Simulation summary

With ωB97M-V//r2SCAN+rVV10 with a CCSD(T) cluster correction, we obtain for the etch step (*O)2SiF(OH) + HF(g) + HF(g) → (*O)SiF2(OH) + *OH + HF(g) (HF breaking the Si-O back bond, with a second HF as the proton's relay) on silanol-terminated alpha-quartz SiO₂ (0001) surface, 9.7 OH nm⁻², all geminal (1.44 nm² cell) (remark: not checked against measurements; a better way to the gas may need less) a reaction energy of the product desorption step of 0.45 eV.

With r2SCAN+rVV10, we obtain for the reaction O-H* + WF6 → O-WF5* + HF (first ligand exchange) on hydroxylated HfO₂ (monoclinic) (1̄11), 2.3 terminal + 2.3 bridging OH/nm^2 (1.31 nm² cell) (remark: not checked against measurements; includes a rearrangement after desorption; other bonds change too) an E_des (product) of 0.02 eV.

Calculations on the reaction Si-H* + Hf(MeCp)2Me(OMe) → Si-Hf(MeCp)2(OMe)* + CH4 (ligand exchange on a hydrogen-ended surface) on H-passivated Si(100)-(2×1), each dimer atom bonded to one H (1.18 nm² cell) with HSE06-D3(BJ)//r2SCAN+rVV10 (remark: not checked against measurements; includes a rearrangement after desorption) yield an E_des (product) of -0.46 eV.

With HSE06-D3(BJ)//r2SCAN+rVV10, we obtain for the reaction H* + H* → H2(g) (recombinative desorption) at neighbouring atoms of two dimers in one row (Ge-H and Ge-H) on otherwise clean Si(001)-2×1, with its top three layers of Ge (2.36 nm² cell) (remark: not checked against measurements; a state with two lone dangling bonds may have a lower, spin-polarized form; includes a rearrangement after desorption) an E_des (product) of -0.22 eV.